When hexagonal GeSi₃C₄ (space group P6₃mc, No. 186) is calculated with r2SCAN+rVV10, the density is 3.98 g/cm^3, the E_hull (compound itself excluded from the hull) is 91 meV atom⁻¹ and the atomization energy per atom is 6.32 eV/atom.
We ran DFT-r2SCAN on tetragonal Pt₈Pb (space group I4/mmm, No. 139) and found that its density is 20.32 g/cm^3, its atomization energy per atom is 5.38 eV/atom and its electronic density of states at the Fermi level N(EF) is 1.077 per eV per atom.
When monoclinic KLiY₂Ge₂S₆ (space group P2₁/m, No. 11) is calculated with DFT-PBEsol, the density is 3.38 g/cm^3 and the E_hull (compound itself excluded from the hull) is 48 meV atom⁻¹.
When Li4Ni(PO4)2 (space group P21/c) is calculated with r2SCAN+U, the density is 2.86 g/cm^3 and the E_hull (compound itself excluded from the hull) is 36 meV atom⁻¹.
When orthorhombic NdCuO₃ (space group Pnma, No. 62) is calculated with DFT-r2SCAN, the density is 6.96 g/cm^3 and the E_hull (compound itself excluded from the hull) is 23 meV atom⁻¹.
We ran r2SCAN+rVV10 on Sn3O4F4 (space group P2/c) and found that its density is 5.82 g/cm^3 and its atomization energy per atom is 4.54 eV/atom.
We ran DFT-r2SCAN on cubic Tl₂MgO₄ (space group Fd3̄m, No. 227) and found that its density is 8.41 g/cm^3, its E_hull (compound itself excluded from the hull) is 86 meV atom⁻¹ and its atomization energy per atom is 3.79 eV/atom.
When weberite strontium pyroantimonate is calculated with DFT-r2SCAN, the density is 5.87 g/cm^3, the E_hull (compound itself excluded from the hull) is -52 meV atom⁻¹ and the atomization energy per atom is 4.93 eV/atom.
When orthorhombic MnFe₄Hg (space group Cmcm, No. 63) is calculated with DFT-r2SCAN, the density is 9.38 g/cm^3, the E_hull (compound itself excluded from the hull) is 32 meV atom⁻¹, the atomization energy per atom is 3.69 eV/atom and the electronic density of states at the Fermi level N(EF) is 0.67 per eV per atom.
When Cu6B3CN4 (space group P3m1) is calculated with r2SCAN+rVV10, the density is 6.58 g/cm^3, the atomization energy per atom is 5.33 eV/atom and the electronic density of states at the Fermi level N(EF) is 0.194 per eV per atom.
When monoclinic Tm₂CrO₆ (space group C2/c, No. 15) is calculated with DFT-r2SCAN, the density is 7.67 g/cm^3 and the E_hull (compound itself excluded from the hull) is 17 meV atom⁻¹.
We ran r2SCAN+U on triclinic BeCo₂₃O₂₄ (space group P1, No. 1) and found that its density is 5.19 g/cm^3 and its E_hull (compound itself excluded from the hull) is 10 meV atom⁻¹.
When La4Bi2O9 (space group P1) is calculated with DFT-r2SCAN, the density is 6.22 g/cm^3, the E_hull (compound itself excluded from the hull) is 96 meV atom⁻¹ and the atomization energy per atom is 5.88 eV/atom.
We ran DFT-r2SCAN on rhombohedral LiHf₃N₄ (space group R3̄m, No. 166) and found that its density is 10.76 g/cm^3, its atomization energy per atom is 6.72 eV/atom and its electronic density of states at the Fermi level N(EF) is 0.143 per eV per atom.
We ran r2SCAN+rVV10 on WGa31Sn8Sb16Te8 (space group Cm) and found that its density is 5.61 g/cm^3, its E_hull (compound itself excluded from the hull) is 89 meV atom⁻¹ and its atomization energy per atom is 3.17 eV/atom.
When tetragonal SrMnGe (space group P4/nmm, No. 129) is calculated with DFT-r2SCAN, the density is 4.94 g/cm^3, the E_hull (compound itself excluded from the hull) is -68 meV atom⁻¹ and the atomization energy per atom is 3.54 eV/atom.
We ran DFT-r2SCAN on trigonal MgPtCdGa (space group P3̄m1, No. 164) and found that its density is 9.23 g/cm^3, its atomization energy per atom is 3.41 eV/atom and its electronic density of states at the Fermi level N(EF) is 0.23 per eV per atom.
We ran DFT-r2SCAN on orthorhombic BaCd₄Al₁₂TeSe₈S₁₂ (space group Fmm2, No. 42) and found that its density is 3.57 g/cm^3, its E_hull (compound itself excluded from the hull) is 37 meV atom⁻¹ and its atomization energy per atom is 3.93 eV/atom.
When monoclinic Rb₂Sr₃Cl₈ (space group C2/m, No. 12) is calculated with r2SCAN+rVV10, the density is 2.52 g/cm^3, the E_hull (compound itself excluded from the hull) is 82 meV atom⁻¹ and the atomization energy per atom is 4.06 eV/atom.
We ran DFT-HSE06 on triclinic SrY₁₅In₁₅SiO₄₈ (space group P1, No. 1) and found that its density is 6.41 g/cm^3.
When monoclinic WRe₃ON₇H₄ (space group Pm, No. 6) is calculated with DFT-r2SCAN, the density is 9.77 g/cm^3, the E_hull (compound itself excluded from the hull) is -50 meV atom⁻¹ and the atomization energy per atom is 5.20 eV/atom.
When trigonal Ag₅Cl (space group P3̄m1, No. 164) is calculated with DFT-r2SCAN, the density is 8.78 g/cm^3, the E_hull (compound itself excluded from the hull) is 144 meV atom⁻¹, the atomization energy per atom is 2.68 eV/atom and the electronic density of states at the Fermi level N(EF) is 0.22 per eV per atom.
When Sr6Ru5O18 (space group P21/c) is calculated with DFT-r2SCAN, the density is 6.05 g/cm^3, the E_hull (compound itself excluded from the hull) is 3 meV atom⁻¹, the atomization energy per atom is 5.30 eV/atom and the electronic density of states at the Fermi level N(EF) is 0.10 per eV per atom.
When hexagonal NdFe₄B (space group P6/mmm, No. 191) is calculated with DFT-r2SCAN, the density is 7.66 g/cm^3, the E_hull (compound itself excluded from the hull) is 62 meV atom⁻¹ and the electronic density of states at the Fermi level N(EF) is 0.52 per eV per atom.
We ran r2SCAN+rVV10 on monoclinic CsScHf₃N₅ (space group C2/m, No. 12) and found that its density is 7.22 g/cm^3, its E_hull (compound itself excluded from the hull) is 11 meV atom⁻¹, its atomization energy per atom is 6.72 eV/atom and its electronic density of states at the Fermi level N(EF) is 0.14 per eV per atom.
We ran DFT-r2SCAN on triclinic Sb₄OS₃Br₄ (space group P1, No. 1) and found that its density is 4.47 g/cm^3, its E_hull (compound itself excluded from the hull) is 24 meV atom⁻¹ and its atomization energy per atom is 2.89 eV/atom.
When La2Hg5Sn3 (space group Cmmm) is calculated with DFT-r2SCAN, the density is 10.33 g/cm^3, the E_hull (compound itself excluded from the hull) is 19 meV atom⁻¹, the atomization energy per atom is 2.43 eV/atom and the electronic density of states at the Fermi level N(EF) is 0.43 per eV per atom.
We ran DFT-r2SCAN on cubic AcPt₃ (space group Pm3̄m, No. 221) and found that its density is 16.97 g/cm^3, its E_hull (compound itself excluded from the hull) is 249 meV atom⁻¹, its atomization energy per atom is 5.89 eV/atom and its electronic density of states at the Fermi level N(EF) is 0.57 per eV per atom.
We ran r2SCAN+rVV10 on TlInP2 (space group I-42d) and found that its density is 6.00 g/cm^3, its E_hull (compound itself excluded from the hull) is 110 meV atom⁻¹ and its atomization energy per atom is 3.11 eV/atom.
We ran r2SCAN+rVV10 on trigonal Y₂Sn₂Se₅ (space group P3̄m1, No. 164) and found that its density is 5.35 g/cm^3, its E_hull (compound itself excluded from the hull) is 89 meV atom⁻¹ and its atomization energy per atom is 4.58 eV/atom.
When Nb4W5 (space group Im-3m) is calculated with DFT-r2SCAN, the density is 14.29 g/cm^3, the E_hull (compound itself excluded from the hull) is 18 meV atom⁻¹, the atomization energy per atom is 7.33 eV/atom and the electronic density of states at the Fermi level N(EF) is 0.53 per eV per atom.
We ran r2SCAN+rVV10 on rhombohedral Cs₄NbSbS₃ (space group R3m, No. 160) and found that its density is 3.88 g/cm^3, its E_hull (compound itself excluded from the hull) is 120 meV atom⁻¹ and its atomization energy per atom is 3.54 eV/atom.